| Formula | Symmetry | Functional | Result |
|---|---|---|---|
| BaCuSeF | P4/nmm, no. 129 | r2SCAN meta-GGA | density 6.08 g/cm³; energy above competing phases -26 meV/atom; cohesive energy 4.58 eV/atom |
| AlGeTe(0001) surface | R-3m, no. 166 | r2SCAN meta-GGA | ionization potential 4.98 eV |
| CoSn23Ge8Te32 | Cm, no. 8 | r2SCAN+rVV10 | largest atomic moment 2.35 μB; magnetisation 0.00 T; size of the spin polarisation at Fermi level 41 %; lead of parallel spins over the best other order -10 meV per magnetic atom |
| Ag6AuSn(010) surface | Pmm2, no. 25 | r2SCAN+rVV10 | work function 4.50 eV |